First-principles data

formula	symmetry	case	theory	n(0) (IPA)	independent-particle birefringence Δn in the long-wavelength limit
Mg$_3$TeO$_6$	R$\bar{3}$	gap: HSE06, wavelength: 589, thickness: 500	r2SCAN with independent particles and HSE06's gap, at long wavelengths	1.74	0.003
wolframite InTaO$_4$	-	gap: G0W0, wavelength: 589, thickness: 500	r2SCAN with independent particles and G0W0's gap, at long wavelengths	2.02	0.060
ZrCuSiAs-type LaZnAsO	P4/nmm	gap: HSE06, wavelength: 589, thickness: 500	r2SCAN with independent particles and HSE06's gap, at long wavelengths	2.94	0.170
Cd4ZnS5	R3m	gap: HSE06, wavelength: 589, thickness: 500	r2SCAN with independent particles and HSE06's gap, at long wavelengths	2.29	0.018